Calculated properties

compound  symmetry  system  theory  remark  calculated electronic band gap [eV]
Ge₁₃C  I-4m2  +2% equibiaxial strain in (001)  HISS  doubtful  0.4
zinc molybdenum nitride (Zn₃MoN₄)  Pmn2₁  -3% (001) biaxial strain, out-of-plane dimension fixed  r2SCAN  -  2.4
niobium nickel germanide (NbNiGe)  P6₃mc  with the lattice vectors of ZrNiGe  r²SCAN+rVV10  -  0.0
potassium iridium sulfide (KIrS₂)  R3m  -  HSE06  -  2.3
zinc nickel oxide (ZnNiO₂)  Pmmm  -  HSE06  -  3.2
Zn2In3GaO8  R-3m  -  HISS  -  4.1
L12 TiPt3  Pm-3m  -  vdW-DF2  -  0.0
ordered SnS₀.₂Se₀.₆Te₀.₂  R3m  -  GW (G0W0 from r²SCAN)  doubtful  0.3